DFT results

DFT (r2SCAN) predicts that Hf<sub>3</sub>GeO<sub>8</sub> (Pmmm, no. 47) has a softest optical mode frequency at q = 0 (negative if unstable) of 57.75 cm^-1, an average κ<sub>L</sub> at 300 K of 10.90 W m-1 K-1 and an average lattice thermal conductivity of the isotopically pure crystal at 300 K of 10.95 W m-1 K-1.
EAM (force field) gives FePd5 (P-62m) a softest optical mode frequency at q = 0 (negative if unstable) of 90.22 cm^-1.
PET-OMat-S (machine-learned potential) predicts that Al<sub>3</sub>Co<sub>2</sub>Ti (P4/mmm, no. 123) has a softest optical mode frequency at q = 0 (negative if unstable) of 150.5 cm^-1.
Stillinger-Weber (force field) predicts that CdHg2TeSSe (P21, no. 4) has a softest optical mode frequency at q = 0 (negative if unstable) of 48.83 cm^-1.
DFT (PBEsol) gives NaRbSe (P4/nmm, no. 129) a softest optical mode frequency at q = 0 (negative if unstable) of 60.38 cm^-1, a direction-averaged optical dielectric constant of 4.014, a directionally averaged long-wavelength refractive index of 2.003 and an optical birefringence (extraordinary minus ordinary) of -0.007.
PET-OMat-S (machine-learned potential) gives TiNi2P2 (I4/mmm) a softest optical mode frequency at q = 0 (negative if unstable) of 135.5 cm^-1.
DFT (r2SCAN) gives famatinite Ga<sub>3</sub>InAs<sub>4</sub> (under 6 GPa) a softest optical mode frequency at q = 0 (negative if unstable) of 62.99 cm^-1.
DFT (PBEsol) gives HgMg<sub>6</sub>O<sub>7</sub> (I4/mmm, no. 139) a softest optical mode frequency at q = 0 (negative if unstable) of -133.7 cm^-1.